- Sr2MgWO6 (space group Fm-3m), holes: HSE06 + SOC peak relaxation-time-normalized power factor at 300 K 32 ×10¹⁰ W/(m K² s), peak relaxation-time-normalized power factor at 600 K 66 ×10¹⁰ W/(m K² s), peak relaxation-time-normalized power factor at 900 K 84 ×10¹⁰ W/(m K² s)